Calculations on Ga2B3N3P2 in I-4m2 (at p = 9 GPa) with DFT (PBEsol) yield a volumetric strain of -4.404 %.